Computed values

HSE06 run on corundum (Al₂O₃), carbon–zinc defect pair (C_Al–Zn_Al), charge -1, spin 1/2, about C1 symmetry, nucleus: O with 1 C at 1.39 Å and 3 Al at 1.95 to 2.22 Å, 1.39 Å from the atom with the most spin finished: smallest-magnitude principal value of the ¹⁷O hyperfine tensor = 0.08 MHz, ¹⁷O principal hyperfine coupling constant (middle by magnitude) = -2.80 MHz, ¹⁷O A-tensor eigenvalue of largest magnitude = -44.4 MHz, core correction A1c to the ¹⁷O Fermi-contact hyperfine coupling = 8.75 MHz